DFT results

Q: What does B3LYP-D4/C-PCM with no outer waters give for [MoO₂F₂(H₂O)₂]⁰(aq) (S = 0 state in a distorted octahedral environment)?
A: The highest harmonic wavenumber is 3818 cm-1.

Q: What does B3LYP-D4/C-PCM with no outer waters give for [Ca(C₂H₃O₂)(H₂O)₆]+ in water (dodecahedral, singlet, ligand bound by 2 carboxyl O; ligand, in any protonation state: acetate)?
A: The highest harmonic wavenumber is 3852 cm-1.

Q: What does B3LYP-D4/C-PCM with no outer waters give for [TaCl₂(OH)₄]⁻ dissolved in water (octahedral, S = 0)?
A: The highest harmonic wavenumber is 3835 cm-1.

Q: What does B3LYP-D4/C-PCM with no outer waters give for [Hf(C₂H₄NO₂)(OH)₃(H₂O)₂]⁰(aq) (distorted pentagonal bipyramidal, singlet, ligand bound by 1 O on N and 1 carbonyl O, protonated at amide N; ligand, in any protonation state: acetohydroxamate)?
A: The highest harmonic wavenumber is 3834 cm-1.